N on O's site next to Sc on Hf's site in monoclinic HfO2 (space group P21/c) (charge +1, spin 1/2, on the O site with 3 Hf at a mean 2.08 Å, about C1 symmetry, nucleus: O with 2 Hf at 2.02 to 2.10 Å and 1 Sc at 2.10 Å, 2.63 Å from the atom with the most spin) was studied in DFT-HSE06, where its smallest-magnitude principal value of the ¹⁷O hyperfine tensor equals -0.77 MHz, its ¹⁷O principal hyperfine coupling constant (middle by magnitude) equals -1.22 MHz, its ¹⁷O principal hyperfine coupling constant (largest in magnitude) equals -12.9 MHz and its core-polarization contribution to the ¹⁷O isotropic hyperfine coupling constant equals 3.11 MHz.